{"formula": "surface reaction RuOF_ads → RuF_ads + O_ads on Ru(0001) with 5.9 × 10¹⁴ cm⁻² of preadsorbed N", "case": "in-plane cell area 1.02 nm²", "xc": "harmonic transition-state theory on rev-vdW-DF2", "remark": "this method missed its lab check on clean surfaces' barriers", "log₁₀ of the forward rate constant kf (s⁻¹) at 200 °C": 10.8, "log₁₀ of the forward rate constant kf (s⁻¹) at 300 °C": 11.1, "log₁₀ of the forward rate constant kf (s⁻¹) at 400 °C": 11.3, "common logarithm of the rate constant of the back reaction in s⁻¹ per site, at 300 °C and unit coverages": 7.1}
{"formula": "the reaction AlH(CH3)2F* + TiF3* → Ti(CH3)F3* + AlH(CH3)F* on Al-terminated γ-TiAl(110)", "xc": "harmonic transition-state theory on rev-vdW-DF2", "remark": "this method missed its lab check on barriers; the barrier may be too low, as DFT didn't follow the whole path", "log10 of the forward rate constant in s⁻¹ at 200 °C, per site at unit coverages": 6.9, "log10 of the forward rate constant in s⁻¹ at 300 °C, per site at unit coverages": 7.5, "log10 of the forward rate constant in s⁻¹ at 400 °C, per site at unit coverages": 8.0, "common logarithm of the rate constant of the back reaction in s⁻¹ per site, at 300 °C and unit coverages": 2.4}
{"formula": "bond scission of adsorbed SiH₂ that gives SiH* and H* on molybdenum (321)", "xc": "harmonic transition-state theory on RPBE//rev-vdW-DF2", "remark": "the saddle is mainly another motion than the bond's breaking", "log₁₀ of the forward rate constant kf (s⁻¹) at 200 °C": 10.7, "log₁₀ of the forward rate constant kf (s⁻¹) at 300 °C": 11.1, "log₁₀ of the forward rate constant kf (s⁻¹) at 400 °C": 11.4, "common logarithm of the rate constant of the back reaction in s⁻¹ per site, at 300 °C and unit coverages": 6.7}
{"formula": "the reaction Co(Me-amd)2* → Co(Me-amd)* + Me-amd* on Si-terminated CoSi2(111)", "case": "Me-amd: N,N'-dimethylacetamidinate", "xc": "harmonic transition-state theory on r2SCAN+rVV10//rev-vdW-DF2", "remark": "the same calculation in rev-vdW-DF2 missed its lab check on barriers; may be bound too weakly, as this method favours another spin; no saddle, as the path falls straight to the products", "log₁₀ of the forward rate constant kf (s⁻¹) at 200 °C": 12.0, "log₁₀ of the forward rate constant kf (s⁻¹) at 300 °C": 11.9, "log₁₀ of the forward rate constant kf (s⁻¹) at 400 °C": 11.9, "common logarithm of the rate constant of the back reaction in s⁻¹ per site, at 300 °C and unit coverages": 1.4, "reactive sticking coefficient at 300 °C (log10)": 0.0}
{"formula": "bond scission of adsorbed CH₃CH(CH₂)OH that gives CH₃C(CH₂)OH* and H* on rhodium (111)", "xc": "harmonic transition-state theory on optB88-vdW//rev-vdW-DF2", "remark": "the same calculation in rev-vdW-DF2 missed its lab check on barriers", "log₁₀ of the forward rate constant kf (s⁻¹) at 200 °C": 7.7, "log₁₀ of the forward rate constant kf (s⁻¹) at 300 °C": 8.7, "log₁₀ of the forward rate constant kf (s⁻¹) at 400 °C": 9.4, "common logarithm of the rate constant of the back reaction in s⁻¹ per site, at 300 °C and unit coverages": 5.6}
{"formula": "elementary step *SiH₂I → *SiH₂ + *I on tetragonal-phase MoSi₂(110) with mixed Mo/Si termination", "xc": "harmonic transition-state theory on rev-vdW-DF2", "remark": "this method missed its lab check on barriers", "log₁₀ of the forward rate constant kf (s⁻¹) at 200 °C": 10.2, "log₁₀ of the forward rate constant kf (s⁻¹) at 300 °C": 10.7, "log₁₀ of the forward rate constant kf (s⁻¹) at 400 °C": 11.1, "common logarithm of the rate constant of the back reaction in s⁻¹ per site, at 300 °C and unit coverages": 7.4}
{"formula": "bond scission of adsorbed HCOOH that gives CHOH* and O* on tungsten (110)", "xc": "harmonic transition-state theory on optB88-vdW//rev-vdW-DF2", "remark": "the same calculation in rev-vdW-DF2 missed its lab check on barriers", "log₁₀ of the forward rate constant kf (s⁻¹) at 200 °C": 9.8, "log₁₀ of the forward rate constant kf (s⁻¹) at 300 °C": 10.4, "log₁₀ of the forward rate constant kf (s⁻¹) at 400 °C": 10.9, "common logarithm of the rate constant of the back reaction in s⁻¹ per site, at 300 °C and unit coverages": -1.2, "reactive sticking coefficient at 300 °C (log10)": 0.0}
{"formula": "reaction Ir(MeCp)(chd)* + O* → Ir(cyclo[CH2CHCHCHCHCH])(MeCp)* + OH* on Ir(111)", "case": "chd: 1,3-cyclohexadiene", "xc": "harmonic transition-state theory on optB88-vdW//rev-vdW-DF2", "remark": "the same calculation in rev-vdW-DF2 missed its lab check on barriers", "log10 of the forward rate constant in s⁻¹ at 200 °C, per site at unit coverages": 1.2, "log10 of the forward rate constant in s⁻¹ at 300 °C, per site at unit coverages": 3.5, "log10 of the forward rate constant in s⁻¹ at 400 °C, per site at unit coverages": 5.1, "common logarithm of the rate constant of the back reaction in s⁻¹ per site, at 300 °C and unit coverages": -15.6}